Simulation summary

Within TPSSh, AgInSeTe (space group I212121, #24) is found to have a theoretical minimum vertical band gap of 0.758 eV.

Within TASK, GaAl2As3 (space group I-4m2, #119) is found to have a theoretical minimum vertical band gap of 2.367 eV.

In experiments on In2O3 (cubic, Ia-3), the band gap is 2.8 eV (direct). In2O3 (space group Pbcn) was studied in LDA (VWN), where its theoretical minimum vertical band gap equals 0.910 eV.

Within DSH, CaBi2O6 (space group P-31m, #162) (biaxially strained by -1% in the (0001) plane) is found to have a theoretical minimum vertical band gap of 4.479 eV.